Simulation summary

Q: What does r2SCAN+rVV10 give for Y4Sb3Te3 (space group P4mm, tetragonal)?
A: The calculated density is 6.22 g/cm3, the energy relative to the most stable decomposition products is 44 meV atom⁻¹, the atomisation energy per atom is 4.72 eV per atom and the DOS at EF is 0.24 per eV per atom.

Task: estimate the r2SCAN result for Ru3AlB2 (space group Pmm2).
Answer: calculated density 8.74 g/cm3, energy relative to the most stable decomposition products 37 meV atom⁻¹, atomisation energy per atom 6.25 eV per atom and DOS at EF 0.30 per eV per atom

Q: What does r2SCAN give for Co4IrPt (space group P4/mmm)?
A: The calculated density is 13.81 g/cm3, the energy relative to the most stable decomposition products is 78 meV atom⁻¹, the atomisation energy per atom is 5.29 eV per atom and the DOS at EF is 0.90 per eV per atom.

Q: What does r2SCAN give for Mg2Be2Al2Te7 (space group C2, monoclinic)?
A: The calculated density is 4.38 g/cm3, the energy relative to the most stable decomposition products is 36 meV atom⁻¹ and the atomisation energy per atom is 3.28 eV per atom.

Q: What does r2SCAN give for B2AsP (space group Pmn2_1, orthorhombic)?
A: The calculated density is 4.19 g/cm3, the energy relative to the most stable decomposition products is 25 meV atom⁻¹ and the atomisation energy per atom is 4.93 eV per atom.

Q: What does r2SCAN give for Ca2Th3BAs3 (space group P6_3/mcm, hexagonal)?
A: The calculated density is 7.65 g/cm3, the atomisation energy per atom is 5.13 eV per atom and the DOS at EF is 0.776 per eV per atom.

Task: estimate the r2SCAN+rVV10 result for Ga8Sn3Te17 (space group Pm).
Answer: calculated density 5.68 g/cm3, energy relative to the most stable decomposition products 66 meV atom⁻¹ and atomisation energy per atom 3.03 eV per atom

Task: estimate the r2SCAN result for Ni5Cu2Be5Zn2 (space group P4mm, tetragonal).
Answer: calculated density 7.27 g/cm3, energy relative to the most stable decomposition products 18 meV atom⁻¹, atomisation energy per atom 4.12 eV per atom and DOS at EF 0.34 per eV per atom